Computed values

DFT (PBEsol) predicts that TiTaCo2Si2 (Pmn21) (+0.5% uniaxial strain along [001]) has a cell length a of 3.632 Å, a length of lattice vector b of 6.106 Å, a lattice parameter c of 6.932 Å, a ρ_calc of 8.703 g/cm³, a mean nearest-neighbour distance of 2.370 Å and a shortest Ti nearest-neighbour distance of 2.581 Å.
DFT (PBEsol) gives rhombohedral Ga3Al2Sb5 (R3m, #160) ([1-100] axis strained uniaxially by +3%) a cell length a of 4.428 Å, a lattice parameter c of 52.81 Å, a ρ_calc of 4.938 g/cm³, a mean nearest-neighbour distance of 2.658 Å, a shortest Sb nearest-neighbour distance of 2.646 Å and a longest Sb bond length in the first coordination shell of 2.692 Å.
DFT (PBE) gives trigonal Nb3W2Mo (P3m1, #156) ([11-20] axis strained uniaxially by +0.8%) a cell length a of 4.569 Å, a lattice parameter c of 5.591 Å, a ρ_calc of 12.13 g/cm³, a mean nearest-neighbour distance of 2.778 Å, a shortest W nearest-neighbour distance of 2.774 Å and a longest W bond length in the first coordination shell of 2.817 Å.
DFT (PBE) predicts that Co2GeSi (P21) has a cell length a of 6.399 Å, a length of lattice vector b of 4.528 Å, a lattice parameter c of 6.433 Å, a ρ_calc of 7.789 g/cm³, a mean nearest-neighbour distance of 2.336 Å and a conventional-cell β of 90.20 deg.